With r²SCAN, we obtain for the Σ5 (670)/(9-20)[001] asymmetric tilt grain boundary in fcc Cu a minimum Cu-Cu internuclear distance of 2.28 Å.